Computed values

1. gaseous HfCl4(py), name: tetrachloro(pyridine)hafnium: G0W0@ωB97X-D3(BJ)//ωB97X-D3(BJ) (remark: not checked against measurements) binding energy of occupied level 1, counted from the highest, with levels of like energy grouped 10.7 eV, binding energy of occupied level 2, counted from the highest, with levels of like energy grouped 10.9 eV, binding energy of occupied level 3, counted from the highest, with levels of like energy grouped 10.9 eV, binding energy of occupied level 4, counted from the highest, with levels of like energy grouped 11.3 eV, binding energy of occupied level 5, counted from the highest, with levels of like energy grouped 11.5 eV, binding energy of occupied level 6, counted from the highest, with levels of like energy grouped 11.5 eV
2. gaseous MoO2(NH2), name: amidodioxomolybdenum: G0W0@ωB97X-D3(BJ)//ωB97X-D3(BJ) (remark: not checked against measurements) binding energy of occupied level 1, counted from the highest, with levels of like energy grouped 8.9 eV, binding energy of occupied level 2, counted from the highest, with levels of like energy grouped 11.1 eV, binding energy of occupied level 3, counted from the highest, with levels of like energy grouped 11.2 eV, binding energy of occupied level 4, counted from the highest, with levels of like energy grouped 11.8 eV, binding energy of occupied level 5, counted from the highest, with levels of like energy grouped 12.1 eV, binding energy of occupied level 6, counted from the highest, with levels of like energy grouped 12.7 eV
3. gaseous TaF5(PH3), name: pentafluoro(phosphine)tantalum: G0W0@ωB97X-D3(BJ)//ωB97X-D3(BJ) (remark: not checked against measurements) binding energy of occupied level 1, counted from the highest, with levels of like energy grouped 12.2 eV, binding energy of occupied level 2, counted from the highest, with levels of like energy grouped 14.2 eV, binding energy of occupied level 3, counted from the highest, with levels of like energy grouped 14.8 eV, binding energy of occupied level 4, counted from the highest, with levels of like energy grouped 15.4 eV, binding energy of occupied level 5, counted from the highest, with levels of like energy grouped 15.7 eV, binding energy of occupied level 6, counted from the highest, with levels of like energy grouped 15.7 eV
4. gaseous Sb(SiH3)3, name: tris(silyl)antimony: G0W0@ωB97X-D3(BJ)//ωB97X-D3(BJ) binding energy of occupied level 1, counted from the highest, with levels of like energy grouped 9.1 eV
5. gaseous ReO2, name: rhenium dioxide: G0W0@ωB97X-D3(BJ)//ωB97X-D3(BJ) (remark: not checked against measurements) binding energy of occupied level 1, counted from the highest, with levels of like energy grouped 9.8 eV, binding energy of occupied level 2, counted from the highest, with levels of like energy grouped 10.4 eV, binding energy of occupied level 3, counted from the highest, with levels of like energy grouped 11.2 eV, binding energy of occupied level 4, counted from the highest, with levels of like energy grouped 11.9 eV, binding energy of occupied level 5, counted from the highest, with levels of like energy grouped 12.6 eV, binding energy of occupied level 6, counted from the highest, with levels of like energy grouped 13.4 eV
6. gaseous Al(iPr), name: isopropylaluminium: G0W0@ωB97X-D3(BJ)//ωB97X-D3(BJ) binding energy of occupied level 1, counted from the highest, with levels of like energy grouped 7.6 eV
7. gaseous GeH3Br, name: bromogermane: G0W0@ωB97X-D3(BJ)//ωB97X-D3(BJ) binding energy of occupied level 1, counted from the highest, with levels of like energy grouped 10.7 eV, binding energy of occupied level 2, counted from the highest, with levels of like energy grouped 12.5 eV, binding energy of occupied level 3, counted from the highest, with levels of like energy grouped 13.3 eV, binding energy of occupied level 4, counted from the highest, with levels of like energy grouped 19.0 eV
8. gaseous SnH3(NiPr2), name: (diisopropylamido)trihydridotin: G0W0@ωB97X-D3(BJ)//ωB97X-D3(BJ) binding energy of occupied level 1, counted from the highest, with levels of like energy grouped 7.9 eV
9. gaseous SeH(vinyl), name: hydrido(vinyl)selenium: G0W0@ωB97X-D3(BJ)//ωB97X-D3(BJ) binding energy of occupied level 1, counted from the highest, with levels of like energy grouped 8.7 eV, binding energy of occupied level 2, counted from the highest, with levels of like energy grouped 11.5 eV, binding energy of occupied level 3, counted from the highest, with levels of like energy grouped 11.9 eV, binding energy of occupied level 4, counted from the highest, with levels of like energy grouped 13.2 eV, binding energy of occupied level 5, counted from the highest, with levels of like energy grouped 15.1 eV, binding energy of occupied level 6, counted from the highest, with levels of like energy grouped 16.0 eV
10. gaseous TaOCl, name: chlorooxotantalum: G0W0@ωB97X-D3(BJ)//ωB97X-D3(BJ) (remark: not checked against measurements; a ground state's spin is unsure; spin-contaminated; lacks the spin-orbit correction) binding energy of occupied level 1, counted from the highest, with levels of like energy grouped 8.2 eV, binding energy of occupied level 2, counted from the highest, with levels of like energy grouped 12.0 eV, binding energy of occupied level 3, counted from the highest, with levels of like energy grouped 12.6 eV, binding energy of occupied level 4, counted from the highest, with levels of like energy grouped 12.8 eV, binding energy of occupied level 5, counted from the highest, with levels of like energy grouped 13.3 eV, binding energy of occupied level 6, counted from the highest, with levels of like energy grouped 14.0 eV
11. gaseous Ni(CO)3(py), name: tricarbonyl(pyridine)nickel: G0W0@ωB97X-D3(BJ)//ωB97X-D3(BJ) (remark: not checked against measurements) binding energy of occupied level 1, counted from the highest, with levels of like energy grouped 7.3 eV, binding energy of occupied level 2, counted from the highest, with levels of like energy grouped 8.2 eV, binding energy of occupied level 3, counted from the highest, with levels of like energy grouped 10.3 eV, binding energy of occupied level 4, counted from the highest, with levels of like energy grouped 11.2 eV, binding energy of occupied level 5, counted from the highest, with levels of like energy grouped 11.6 eV, binding energy of occupied level 6, counted from the highest, with levels of like energy grouped 13.7 eV
12. gaseous Zn(CF3)2, name: bis(trifluoromethyl)zinc: G0W0@ωB97X-D3(BJ)//ωB97X-D3(BJ) binding energy of occupied level 1, counted from the highest, with levels of like energy grouped 11.5 eV
13. gaseous W(NH2)2, name: diamidotungsten: G0W0@ωB97X-D3(BJ)//ωB97X-D3(BJ) (remark: not checked against measurements; a ground state's spin is unsure) binding energy of occupied level 1, counted from the highest, with levels of like energy grouped 7.3 eV, binding energy of occupied level 2, counted from the highest, with levels of like energy grouped 7.4 eV, binding energy of occupied level 3, counted from the highest, with levels of like energy grouped 7.8 eV, binding energy of occupied level 4, counted from the highest, with levels of like energy grouped 8.2 eV, binding energy of occupied level 5, counted from the highest, with levels of like energy grouped 9.6 eV, binding energy of occupied level 6, counted from the highest, with levels of like energy grouped 9.9 eV
14. gaseous CuF(hfac), name: fluoro(hexafluoroacetylacetonato)copper: G0W0@ωB97X-D3(BJ)//ωB97X-D3(BJ) (remark: not checked against measurements) binding energy of occupied level 1, counted from the highest, with levels of like energy grouped 10.8 eV, binding energy of occupied level 2, counted from the highest, with levels of like energy grouped 11.5 eV, binding energy of occupied level 3, counted from the highest, with levels of like energy grouped 12.1 eV, binding energy of occupied level 4, counted from the highest, with levels of like energy grouped 12.6 eV, binding energy of occupied level 5, counted from the highest, with levels of like energy grouped 12.9 eV, binding energy of occupied level 6, counted from the highest, with levels of like energy grouped 13.3 eV
15. gaseous AsBr2, name: arsenic dibromide: G0W0@ωB97X-D3(BJ)//ωB97X-D3(BJ) (remark: not checked against measurements) binding energy of occupied level 1, counted from the highest, with levels of like energy grouped 8.7 eV, binding energy of occupied level 2, counted from the highest, with levels of like energy grouped 10.7 eV, binding energy of occupied level 3, counted from the highest, with levels of like energy grouped 10.9 eV, binding energy of occupied level 4, counted from the highest, with levels of like energy grouped 11.2 eV, binding energy of occupied level 5, counted from the highest, with levels of like energy grouped 11.7 eV, binding energy of occupied level 6, counted from the highest, with levels of like energy grouped 12.5 eV